[GGA-PBEsol] BaAl₂ZrO₆ (P3̄m1): formation energy from the elements = -2.94 eV/atom
[HSE06] ordered AlAs₀.₄Sb₀.₆ (R3̄m): density of states N(E) averaged over approximately EF ± 0.2 eV = 0.338 states/eV per atom
[BEEF-vdW] LaBiRuAlO6 (R3), at 6 GPa: magnetic moment = 0.10 μB/atom
[HSE06] Li₂AgSbS₄ (I4̄2m), on the lattice of Li2AgAsS4: calculated direct gap Eg,dir = 2.712 eV
[r²SCAN] RhAlF₆ (R3̄): lowest Γ-point phonon frequency excluding acoustic modes (imaginary reported as negative) = 170.8 cm⁻¹
[MS-PBEl] Ca₂HfZrP₄ (P2/m): average volume per atom = 21.5 Å³ per atom
[r²SCAN] BaMg₄La (F4̄3m): electron-phonon coupling constant λ = 0.467, electron mean free path at 300 K = 4.274 nm
[HSE06] AgCo2BO4 (I-42m) (remark: not the ground state): formation energy from the elements = -1.57 eV/atom
[LDA] PbSn (R-3m) (remark: without LO-TO splitting): highest Γ-point phonon frequency = 170 cm⁻¹
[LDA] SrPtSO₆ (P312) (remark: doubtful: it includes the strain energy of another functional's geometry): formation energy from the elements = -1.75 eV/atom
[r²SCAN] CsAu₃S₂ (P3̄m1): calculated energy band gap = 2.38 eV
[r²SCAN] La2Rh4NiPdB2 (I4/mmm), +3% uniaxial strain along [001], other dimensions held: mean distance to the closest neighbouring atom = 2.302 Å, shortest Ni–X distance (X in the first shell) = 2.058 Å, first-shell Ni bond distance (max.) = 2.058 Å